Simulation summary

Formula, Symmetry, Case, Functional, Result
Ga4PAs3, Amm2, on the lattice of Al4PAs3, GFN1-xTB (tight binding), shear modulus (Hill average) 35.00 GPa; Young's modulus (Hill average) 93.53 GPa; Poisson's ratio (Hill average) 0.336; longitudinal speed of sound in a polycrystal 5.245 km/s; transverse speed of sound in a polycrystal 2.606 km/s; elastic Debye temperature 313.0 K
gamma-Ag3SI, -, -, PET-MAD-S 1.6 (machine-learned potential), shear modulus (Hill average) 9.94 GPa; Young's modulus (Hill average) 27.57 GPa; elastic constant C11 55.76 GPa; elastic constant C12 34.16 GPa; elastic constant C13 33.71 GPa; elastic constant C33 52.44 GPa